Simulation summary

Within r²SCAN, a 2D sheet of NbGeTe4 is found to have a work function of 4.54 eV.

Within GGA-PBEsol, the (010) double perovskite La2ZnRhO6 surface (11.3 Å film) is found to have a work function of 5.09 eV.

Within r²SCAN, the (10-10) Sc4RhCu2Ga surface [R-3m] (4.0 Å film) is found to have a work function of 3.23 eV.

the (010) Zr3S surface [Cmcm] (10.0 Å film) was studied in HSE06, where its work function equals 3.88 eV.

the (110) CaLaCuGa surface [F-43m] (10.2 Å film) was studied in HSE12s, where its work function equals 3.02 eV.

the (010) CuGe2As3 surface [Imm2] (17.7 Å film) was studied in HISS+SOC, where its work function equals 4.84 eV.

A film, in (001) orientation, of ScZrBi (about 8 Å thick (on the ordered crystal's own axes)) was studied in HSE12s, where its work function equals 2.70 eV.

A film, in (110) orientation, of Ta3Ag2 (about 7 Å thick, with Cd for the outermost Ag) was studied in HSE12s, where its work function equals 4.61 eV.

Within LDA, the (10-10) YSc2Al6 surface [P6/mmm] (6.7 Å film) is found to have a work function of 4.51 eV.

The (100) surface of Pt3Si [Pnma] (13.8 Å film) was studied in BEEF-vdW, where its work function equals 5.26 eV.

Within BEEF-vdW, the (110) Sc8FeCu2 surface [C2/m] (13.4 Å film) is found to have a work function of 3.29 eV.

Within r²SCAN+rVV10, the (110) Co3CuAl2 surface [P4mm] (5.9 Å film) is found to have a work function of 4.67 eV.

the (100) TiIrAl2 surface [I-4m2] (5.8 Å film) was studied in r²SCAN, where its work function equals 4.31 eV.

Within HSE06, the (001) surface of FeCo2 [C2/m] (11.9 Å film) is found to have a work function of 3.83 eV.

the (100) Ag2CuSnSe4 surface [I-42m] (8.5 Å film) was studied in HSE06, where its work function equals 5.34 eV.

Within r²SCAN, the (101) Ca5Mg4Y surface [P4/mmm] (15.2 Å film) is found to have a work function of 3.08 eV.